{"compound": "monoclinic SnSi₃GeC₃", "space_group": "Cm, No. 8", "method": "r2SCAN meta-GGA", "remark": "doubtful: the cell and its end members may not have kept one structure", "mixing energy relative to SnSi₃Ge₄ and SnSi₃C₄ in the Cm structure [meV per atom]": -249.7}